First-principles data

- Ge(100)-(2×1), with one H on each dimer atom, etch step (*Ge)2GeBr2 + Br2(g) → (*Ge)GeBr3 + *GeBr (Br2 breaking the Ge-Ge back bond; once the site has reacted with 1 HBr), 1.28 nm² cell: r2SCAN+rVV10 (remark: its k-points omit Γ, so the gap may be too wide) computed gap of the thin slab with its surface states (before the step) 1.48 eV, computed gap of the thin slab with its surface states (after the step, with any gaseous product gone) 1.11 eV
- NH2/NH-terminated β-Si3N4(0001) (6.0 and 6.0 nm⁻², respectively), reaction Ta-N-H* + Ti(NMe2)4 → Ta-N-Ti(NMe2)3* + HNMe2 (next cycle's ligand exchange; following N-H* + TaCl5 → N-TaCl4* + HCl and then N-TaCl4* + NH3 → N-TaCl3(NH2)* + HCl and then N-TaCl3(NH2)* + NH3 → N-TaCl2(NH2)2* + HCl and then N-TaCl2(NH2)2* + NH3 → N-TaCl(NH2)3* + HCl and then N-TaCl(NH2)3* + NH3 → N-Ta(NH2)4* + HCl; the grafted Ta is bonded to one NH of the surface), lateral cell size 1.50 nm²: HSE06-D3(BJ)//r2SCAN+rVV10 (remark: other bonds change too) computed gap of the thin slab with its surface states (at the transition state) 3.53 eV
- α-cristobalite SiO2(101) at a hydroxyl coverage of 4.9 nm⁻² (one OH per silanol Si), reaction Ge-O-H* + TiCl4 → Ge-O-TiCl3* + HCl (next cycle's ligand exchange; following O-H* + GeCl4 → O-GeCl3* + HCl and then O-GeCl3* + H2O → O-GeCl2(OH)* + HCl and then O-GeCl2(OH)* + H2O → O-GeCl(OH)2* + HCl and then O-GeCl(OH)2* + H2O → O-Ge(OH)3* + HCl; the grafted Ge is bonded to one O of the surface), lateral cell size 1.63 nm²: HSE06-D3(BJ)//r2SCAN+rVV10 computed gap of the thin slab with its surface states (before the step) 7.56 eV, highest occupied level of the slab (before the step, relative to vacuum) -8.99 eV, lowest unoccupied level of the slab (before the step, relative to vacuum) -1.43 eV, computed gap of the thin slab with its surface states (at the transition state) 4.50 eV, computed gap of the thin slab with its surface states (after the step, with any gaseous product gone) 5.22 eV, highest occupied level of the slab (after the step, with any gaseous product gone, relative to vacuum) -9.16 eV
- H-covered Si(001)-2×1, strained by −3.0% in its plane, neutral Ga atom on Si's site, 2.22 nm² cell: HSE06-D3(BJ)//r2SCAN+rVV10 (remark: its electronic state is in doubt; its k-points omit Γ, so the gap may be too wide) computed gap of the thin slab with its surface states (with Ga in the fourth atomic layer (between the dimer rows)) 0.23 eV, highest occupied level of the slab (with Ga in the fourth atomic layer (between the dimer rows), relative to vacuum) -5.06 eV, lowest unoccupied level of the slab (with Ga in the fourth atomic layer (between the dimer rows), relative to vacuum) -4.84 eV, computed gap of the thin slab with its surface states (with Ga in the fourth atomic layer (under a dimer row)) 0.24 eV, highest occupied level of the slab (with Ga in the fourth atomic layer (under a dimer row), relative to vacuum) -5.07 eV, lowest unoccupied level of the slab (with Ga in the fourth atomic layer (under a dimer row), relative to vacuum) -4.83 eV
- 2×1-reconstructed Si(001) with all other surface sites terminated by H, reaction Si(SiH3)4(g) → Si(SiH3)3* + SiH3* (dissociative adsorption) at the two atoms of one dimer (bare Si and bare Si), lateral cell size 2.36 nm²: HSE06-D3(BJ)//r2SCAN+rVV10 (remark: its k-points omit Γ, so the gap may be too wide) computed gap of the thin slab with its surface states (before the step) 1.55 eV, highest occupied level of the slab (before the step, relative to vacuum) -5.34 eV, lowest unoccupied level of the slab (before the step, relative to vacuum) -3.79 eV, computed gap of the thin slab with its surface states (at the transition state) 1.14 eV, computed gap of the thin slab with its surface states (with the products adsorbed) 2.40 eV
- AlN(10-10), with one NH2 on each top Al and one H on each top N, reaction N-AlEt2* + NH2 → N-AlEt(CH2CH2)* + NH3 (hydrogen abstraction by a radical; following N-H* + AlEt3 → N-AlEt2* + C2H6; the grafted Al is bonded to one N and one NH2 of the surface), 0.93 nm² cell: HSE06-D3(BJ)//r2SCAN+rVV10 computed gap of the thin slab with its surface states (before the step) 4.92 eV, highest occupied level of the slab (before the step, relative to vacuum) -6.21 eV, lowest unoccupied level of the slab (before the step, relative to vacuum) -1.29 eV, computed gap of the thin slab with its surface states (at the transition state) 2.70 eV, computed gap of the thin slab with its surface states (after the step, with any gaseous product gone) 3.06 eV, highest occupied level of the slab (after the step, with any gaseous product gone, relative to vacuum) -4.46 eV
- clean, dimer-reconstructed Si0.5Ge0.5(100) with buckled dimers in a p(2×2) cell, etch step SF4(g) → F (on 1 Si) + SF3 (on 1 Ge) (SF4 breaking its S-F bond), 1.22 nm² slab model: HSE06-D3(BJ)//r2SCAN+rVV10 (remark: its k-points omit Γ, so the gap may be too wide; one random arrangement of the alloy) computed gap of the thin slab with its surface states (before the step) 0.92 eV, highest occupied level of the slab (before the step, relative to vacuum) -5.43 eV, lowest unoccupied level of the slab (before the step, relative to vacuum) -4.51 eV, computed gap of the thin slab with its surface states (with the products adsorbed) 1.07 eV
- bare α-Al2O3(0001), reaction Zr(NMe2)4 → Zr(NMe2)3* + NMe2* (dissociative adsorption), 1.37 nm² cell: HSE06-D3(BJ)//r2SCAN+rVV10 computed gap of the thin slab with its surface states (before the step) 6.16 eV, highest occupied level of the slab (before the step, relative to vacuum) -7.43 eV, lowest unoccupied level of the slab (before the step, relative to vacuum) -1.27 eV
- unpassivated GaN(10-10) surface, etch step *NH2 + *NH → *N + NH3(g) (NH3 forming from NH2 and a neighbouring NH; once the site has reacted with 3 HBr), 0.99 nm² slab model: HSE06-D3(BJ)//r2SCAN+rVV10 (remark: the initial surface may have a lower form) computed gap of the thin slab with its surface states (before the step) 2.98 eV, highest occupied level of the slab (before the step, relative to vacuum) -7.39 eV, lowest unoccupied level of the slab (before the step, relative to vacuum) -4.41 eV
- a-InGaZnO4 at a surface coverage of 6.9 OH/nm², reaction OH* + aniline → NHPh* + H2O (surface group's replacement), lateral cell size 1.16 nm²: HSE06-D3(BJ)//r2SCAN+rVV10 (remark: one patch of a glass that a learned potential made) computed gap of the thin slab with its surface states (before the step) 3.00 eV, highest occupied level of the slab (before the step, relative to vacuum) -6.69 eV, lowest unoccupied level of the slab (before the step, relative to vacuum) -3.68 eV
- otherwise H-terminated 4H-SiC(0001), reaction F* + H* → HF(g) (recombinative desorption) at two neighbouring top atoms (Si-F and Si-H), lateral cell size 0.98 nm²: HSE06-D3(BJ)//r2SCAN+rVV10 (remark: its k-points omit Γ, so the gap may be too wide) computed gap of the thin slab with its surface states (before the step) 3.75 eV, highest occupied level of the slab (before the step, relative to vacuum) -6.74 eV, lowest unoccupied level of the slab (before the step, relative to vacuum) -3.00 eV, computed gap of the thin slab with its surface states (after the step, with any gaseous product gone) 2.12 eV, highest occupied level of the slab (after the step, with any gaseous product gone, relative to vacuum) -5.54 eV, lowest unoccupied level of the slab (after the step, with any gaseous product gone, relative to vacuum) -3.42 eV
- hydroxylated monoclinic HfO2(-111), with 2.3 terminal OH and 2.3 bridging OH per nm², reaction OH* + H2O2 → OOH* + H2O (surface group's replacement), 1.31 nm² cell: HSE06-D3(BJ)//r2SCAN+rVV10 (remark: the reference surface relaxed to a lower form; the surface rearranged as it relaxed) computed gap of the thin slab with its surface states (before the step) 5.86 eV, highest occupied level of the slab (before the step, relative to vacuum) -7.53 eV, lowest unoccupied level of the slab (before the step, relative to vacuum) -1.67 eV, computed gap of the thin slab with its surface states (after the step, with any gaseous product gone) 5.79 eV, highest occupied level of the slab (after the step, with any gaseous product gone, relative to vacuum) -7.40 eV, lowest unoccupied level of the slab (after the step, with any gaseous product gone, relative to vacuum) -1.62 eV
- NH2/OH/NH-terminated a-Si2N2O (1.7, 3.4 and 3.4 groups/nm², respectively), etch step (*NH)(*O)SiF2 + HCl(g) → (*NH)SiClF2 + *OH (HCl breaking the Si-O back bond; once the site has reacted with 1 HF), the Si whose 1.62 Å bond is severed, initially bonded to F (1.58, 1.60 Å), O (1.62 Å) and N (1.68 Å), simulation cell of 1.18 nm²: r2SCAN+rVV10 (remark: its edge-sharing tetrahedra may be unusually reactive; one patch of a glass that a learned potential made; one site of one small amorphous model; the surface is metastable, as it has a lower form) computed gap of the thin slab with its surface states (with the products adsorbed) 4.47 eV
- unpassivated GaAs(110) surface, etch step *AsH + HBr(g) → Br (on 1 Ga) + *AsH-H (HBr splitting its H-Br bond; once the site has reacted with 1 HBr), 1.35 nm² slab model: HSE06-D3(BJ)//r2SCAN+rVV10 (remark: its k-points omit Γ, so the gap may be too wide) computed gap of the thin slab with its surface states (before the step) 2.05 eV, highest occupied level of the slab (before the step, relative to vacuum) -5.94 eV, lowest unoccupied level of the slab (before the step, relative to vacuum) -3.89 eV, computed gap of the thin slab with its surface states (after the step, with any gaseous product gone) 2.05 eV, highest occupied level of the slab (after the step, with any gaseous product gone, relative to vacuum) -6.13 eV, lowest unoccupied level of the slab (after the step, with any gaseous product gone, relative to vacuum) -4.08 eV
- unpassivated GaP(110) surface, etch step *GaF2 + F2(g) → *GaF2-F + F (on 1 P), where F is shared with Ga (F2 splitting its F-F bond; once the site has reacted with 2 F2), 1.25 nm² slab model: HSE06-D3(BJ)//r2SCAN+rVV10 (remark: its k-points omit Γ, so the gap may be too wide) computed gap of the thin slab with its surface states (before the step) 2.31 eV, highest occupied level of the slab (before the step, relative to vacuum) -6.90 eV, lowest unoccupied level of the slab (before the step, relative to vacuum) -4.59 eV
- adsorbate-free anatase TiO2(101), reaction N2H4 → NHNH2* + H* (dissociative adsorption), lateral cell size 1.16 nm²: r2SCAN+rVV10 computed gap of the thin slab with its surface states (before the step) 2.89 eV, computed gap of the thin slab with its surface states (at the transition state) 2.21 eV, computed gap of the thin slab with its surface states (with the products adsorbed) 1.97 eV